Task: estimate the GGA-PBEsol result for a neutral S monovacancy (site 4 of 4) in Pb4SnS4Te (No. 8) (supercell of 30 atoms).
Answer: mean outward shift of the defect site's first shell of neighbours -0.089 Å and largest shift of a host atom 0.190 Å

Task: estimate the GGA-PBE result for neutral antisite P on the Al sublattice in CuAlGe2P4 (No. 82) (supercell of 32 atoms).
Answer: mean outward shift of the defect site's first shell of neighbours -0.101 Å and largest shift of a host atom 0.111 Å

Q: What does GGA-PBEsol give for neutral antisite Ru on the Sn sublattice in Ru2CoSn (No. 225) (supercell of 32 atoms)?
A: The mean outward shift of the defect site's first shell of neighbours is -0.094 Å and the largest shift of a host atom is 0.341 Å.

Q: What does GGA-PBE give for a neutral Ti vacancy (site 1 of 2) in HfZrTi2O8 (I-4) (24-atom cell)?
A: The mean outward shift of the defect site's first shell of neighbours is 0.187 Å and the largest shift of a host atom is 0.287 Å.

Task: estimate the rev-vdW-DF2 result for neutral antisite Mo on the Se sublattice (site 1 of 2) in Mo2SSe2Te (No. 156) (supercell of 24 atoms).
Answer: mean outward shift of the defect site's first shell of neighbours -0.129 Å and largest shift of a host atom 0.132 Å

Q: What does PBE+D3(BJ) give for a neutral Hf vacancy (site 2 of 3) in Hf3Ti2Se6Te4 (P3m1) (45-atom cell)?
A: The mean outward shift of the defect site's first shell of neighbours is -0.061 Å and the largest shift of a host atom is 0.223 Å.

Q: What does GGA-PBE give for a neutral Pb vacancy in Pb3SiGe2C6 (P31m) (36-atom cell)?
A: The mean outward shift of the defect site's first shell of neighbours is -0.039 Å and the largest shift of a host atom is 0.190 Å.

Q: What does GGA-PBEsol give for a neutral Y-on-Tl antisite in antiperovskite Y3TlC (Pm-3m) (40-atom cell)?
A: The mean outward shift of the defect site's first shell of neighbours is 0.057 Å and the largest shift of a host atom is 0.057 Å.